Calculated properties

We ran r²SCAN on NbPd8Zn2 [C2/m] and found that its average atomic basin volume of niobium from Bader analysis is 12.6 Å^3, its average atomic basin volume of palladium from Bader analysis is 15.9 Å^3 and its average atomic basin volume of zinc from Bader analysis is 11.4 Å^3.
We ran r²SCAN on Ag15InAl4 [P4/mmm] and found that its average atomic basin volume of silver from Bader analysis is 18.2 Å^3, its average atomic basin volume of indium from Bader analysis is 18.2 Å^3 and its average atomic basin volume of aluminum from Bader analysis is 12.0 Å^3.